DFT results

RuCuAl4 in R-3m, No. 166, (11-20) slab, 8.2 Å thick / DFT (PBEsol) (remark: doubtful: it includes the strain energy of another functional's geometry) / surface energy 1.49 J/m2
InPb4Te5 in I4/mmm, No. 139, (110) slab, 6.4 Å thick / DFT (PBEsol) / surface energy 0.19 J/m2
HgTe in F-43m, No. 216, (110) slab, 9.2 Å thick / PET-OMat-S+D3(BJ) (machine-learned potential) / surface energy 0.25 J/m2
Zr2NbN3 in P-3m1, No. 164, (10-10) slab, 8.4 Å thick / DFT (PBE) / surface energy 2.33 J/m2
NiS in Fm-3m, (001) surface, 14.0 Å film / PET-OMat-S (machine-learned potential) / surface energy 0.19 J/m2
ordered GaAs0.8Sb0.2 in Cm, No. 8, (010) slab, 4.1 Å thick / PET-OMAD-S+D3(BJ) (machine-learned potential) / surface energy 0.77 J/m2
LiBaBi in P-6m2, No. 187, (11-20) slab, 9.7 Å thick / DFT (PBEsol) / surface energy 0.63 J/m2
Ga2AsSb in P3m1, (11-20) surface, 10.6 Å film / DFT (PBEsol) (remark: doubtful: it includes the strain energy of another functional's geometry) / surface energy 0.48 J/m2